Calculated properties

formula & space group & case & theory & remark & result \\
\hline
gaseous La(iPrCp) & - & name: (isopropylcyclopentadienyl)lanthanum & CCSD(T)//ωB97X-D3(BJ) & not checked against measurements; a ground state's spin is unsure; not a one-electron transition, so may not be a spectrum's first strong band & vertical IE 4.86 eV \\
polar orthorhombic (Pca21) ZrO$_{2}$ with Mg on 6.25% of the cation sites and Ta on 12.5% of the cation sites & - & zero stress, one Zr$_{26}$Ta$_{4}$Mg$_{2}$O$_{64}$ SQS supercell, coherent switching path through the t-phase & HSE06 on r2SCAN+rVV10 geometries & - & calculated energy band gap (at the transition state) 5.2 eV \\
adsorbate-free Ge(001)-(2×1) & - & reaction SiH2I2(g) → SiH2I* + I* (dissociative adsorption; the two halves go to facing atoms of two dimer rows) at whichever two nearby dimer atoms give the lowest path (bare Ge and bare Ge), A = 2.56 nm² per surface cell & r2SCAN+rVV10 & - & product-state bond length of the newly formed Si–Ge bond 2.39 Å; product-state bond length of the newly formed I–Ge bond 2.60 Å \\
anatase titanium dioxide & I4$_{1}$/amd & N-N pair (N$_\text{O}$–N$_\text{O}$), charge +1, spin 1/2, about Cs symmetry, nucleus: N with 1 N at 1.31 Å and 3 Ti at 2.05 to 2.23 Å, part of the defect and with the most spin & r2SCAN on HSE06 geometries & this charge is never the stable one & ¹⁴N nuclear quadrupole coupling constant -2.29 MHz; Voronoi spin population of the atom 0.362 electrons \\